Simulation summary

compound  system  method  remark  removal energy (at the easiest site found, with any ligands taken from the surface) [eV]
silicon (111) surface, fully chlorine-terminated with one Cl per top Si atom, after adsorbing 10.4 Cl per nm²  removal of one surface atom as SiCl2(g), 1.15 nm² surface cell  r²SCAN+rVV10  not checked against measurements; a rebuilt layer, which a real surface needn't reach; an upper bound  3.56